Simulation summary

crystal & system & method & remark & vertical -2 → -1 transition level above the valence band maximum of monolayer MoS$_2$ [eV] & E(q = -1, geometry of q = -2) − E(q = -1, relaxed geometry) [eV] & offset ΔQ of the potential energy minima in the configuration coordinate diagram, -1/-2 [amu^½ Å] \\
\hline
interstitial O near the interface of amorphous Al2O3 on monolayer MoS2 & 0.4 Å into the monolayer MoS2 from interface 1, bonded to 1 S at charge 0, bonded to 2 Al + 1 H at charge -2 & HSE06+D3(BJ) & one site in one model; a metastable level; the defect moves or rebonds away from this site; its depth differs with its charge; this method missed its lab check; includes rebonding & 0.45 & 0.92 & 4.4 \\